Within HSE06 hybrid DFT, a Si–H defect pair (Si_Ga–H_i) in ZB GaAs (charge +1, spin 1/2, about C3v symmetry, nucleus: As with 4 Ga at 2.43 to 2.46 Å, 3.66 Å from the atom with the most spin, mean of 3 alike) (remark: this charge is never the stable one; the isotropic part lacks core polarization; in a test radical the isotropic part was over 25% off the all-electron value) is found to have an A_iso(⁷⁵As) of 44.0 MHz and a b(⁷⁵As) (anisotropic hf term, A∥ = a + 2b) of 6.40 MHz.